Hf (hafnium metal) (P6_3/mmc, hexagonal), Ni diffusing by the vacancy mechanism, occupying the Hf lattice site, associated with a missing Hf atom by r2SCAN meta-GGA -> μ(Ni) at the transition state 0 μB, relaxation volume ΔV_rel at the transition state -16.1 Å3, minimum Ni-Hf distance at the transition state 2.48 Å